At the PET-MAD-S 1.6 (machine-learned potential) level, AlZn2AgS4 (I-42m) shows an elastic constant C44 of 35.58 GPa, a ν (Hill average) of 0.337, a longitudinal wave velocity of the polycrystalline aggregate of 5.105 km/s, a polycrystalline transverse sound velocity of 2.534 km/s and a Debye temperature ΘD from the average sound velocity of 309.8 K.